DFT results

adsorbed CHCCHCHCHCC on Rh(100) / rev-vdW-DF2 / closest C(ads)–Rh(surf) contact: 1.97 Å / r_max(C–C), adsorbate-internal bonds: 1.47 Å